1. CuAu-I ordered GaInAs₂: GGA-PBEsol shear modulus (Hill average) 32.44 GPa, Young's modulus (Hill average) 82.71 GPa, energy relative to the P3m1 structure -18.56 meV/atom, Poisson's ratio (Hill average) 0.275, Vickers hardness (empirical estimate) 4.898 GPa, longitudinal speed of sound in a polycrystal 4.369 km/s
2. Co₃Ta₂Sb₄ in P6₃/mmc, #194: GGA-PBE largest spin moment on one atom 1.560 μB
3. PdAs₂ in Pa-3, #205: GGA-PBE density 7.596 g/cm³, mean distance to the nearest neighbour 2.485 Å, lattice constant a 6.074 Å, mean distance from the Pd site to its 6 nearest neighbours 2.534 Å; vs experiment: density = 7.94 g/cm³ (pyrite, 298 K), a = 5.97 Å (C2 (pyrite type))
4. h-MgO in P6₃/mmc, #194, -1.6% biaxial strain in the (11-20) plane: HSE06@PBE calculated smallest direct gap 4.973 eV; vs experiment: unstrained MgO (rock-salt, Fm-3m): band gap = 8.0 eV (approximate value)